Simulation summary

[Ce(HPO4)(H2PO4)(H2O)4] in aqueous solution, pentagonal bipyramidal, doublet, ligand bound by 3 phosphoryl O, protonated at phosphoryl O ×3; ligand, in any protonation state: phosphate | B3LYP-D4/C-PCM with 12 explicit outer waters | mean coordination bond length ⟨Ce–O(phosphoryl)⟩ 2.469 Å | mean Ce–O(aqua) distance 2.570 Å | number of hydrogen bonds donated to outer-sphere water molecules 7 | number of HOH···solute hydrogen bonds from the outer waters 8